| compound | symmetry | system | functional | remark | highest-frequency Γ mode without LO–TO splitting [1/cm] |
|---|---|---|---|---|---|
| PbBi<sub>2</sub>TiO<sub>6</sub> | R3 | - | MACE-MPA-0 (machine-learned potential) | without LO-TO splitting | 569 |
| MgLuZn | P-62m | on the lattice of MgLaZn | r²SCAN | without LO-TO splitting | 230 |
| MgCdZn<sub>2</sub>S<sub>4</sub> | P-42m | - | PET-OMAD-S (machine-learned potential) | without LO-TO splitting | 356 |
| NbSi2C3 | Imm2 | - | HSE | without LO-TO splitting | 807 |
| Hf<sub>3</sub>NbNi<sub>2</sub> | Fmm2 | - | HSE | without LO-TO splitting | 256 |
| NaBeAs | P-6m2 | - | GGA-PBEsol | without LO-TO splitting | 590 |
| Ba<sub>2</sub>IrO<sub>4</sub> | I4/mmm | (110)-plane biaxial strain: +0.5% | r²SCAN | without LO-TO splitting | 549 |
| Ga<sub>4</sub>PAsSb<sub>2</sub> | P-4m2 | keeping the In<sub>4</sub>PAsSb<sub>2</sub> lattice | LDA | without LO-TO splitting | 261 |
| Si<sub>7</sub>C | Amm2 | shear strain of +1.12% between the [100] and [001] directions | r²SCAN | without LO-TO splitting | 628 |
| Mo<sub>2</sub>NiGa | F-43m | - | GGA-PBEsol | without LO-TO splitting | 230 |
| Heusler GdCu<sub>2</sub>In | - | - | LDA+U | without LO-TO splitting | 166 |
| AuF2 | Cmce | -2% uniaxial strain along [001] | r2SCAN+D3(BJ) | without LO-TO splitting | 493 |
| Au3Al | P4/mmm | - | HSE | without LO-TO splitting | 163 |
| LiIBr2 | P63/mmc | - | LDA | without LO-TO splitting | 288 |
| PdAl | P213 | +2% biaxial strain in the (001) plane, other dimensions held | MEAM (force field) | without LO-TO splitting | 293 |
| Sr4SiGeO8 | F222 | +1.5% shear strain between [100] and [001] | PET-OMat-S (machine-learned potential) | without LO-TO splitting | 845 |
| Al2Se5 | C2/m | - | rVV10 | without LO-TO splitting | 426 |
| TiCu<sub>3</sub> | Pmmn | -3% uniaxial strain parallel to [010] | GGA-PBEsol | without LO-TO splitting | 279 |
| V2Ni | Fmmm | - | LDA | without LO-TO splitting | 296 |
| EuPdGe<sub>3</sub> | I4mm | keeping the EuNiGe<sub>3</sub> lattice | SevenNet-l3i5 (machine-learned potential) | without LO-TO splitting | 256 |
| GaNbO<sub>4</sub> | P2<sub>1</sub>2<sub>1</sub>2 | - | GGA-PBEsol | without LO-TO splitting | 815 |
| BeGaB | F-43m | - | SevenNet-l3i5 (machine-learned potential) | without LO-TO splitting | 471 |
| A15 Mo<sub>3</sub>Ir | - | pressure: 7.5 GPa | MACE-MPA-0 (machine-learned potential) | without LO-TO splitting | 201 |
| Li<sub>4</sub>NCl | R-3m | (0001)-plane biaxial strain: +1% | GGA-PBEsol | without LO-TO splitting | 623 |